Simulation summary

r2SCAN predicts that orthorhombic hafnium cobalt silicide (Hf3Co2Si3) (Cmcm) has a field gradient Vzz (Co) of 3.22 ×10²¹ V/m², a field gradient's asymmetry (Co) of 0.79, a quadrupole coupling size (Co) of 32.7 MHz and a highest NQR line (Co) of 6.54 MHz.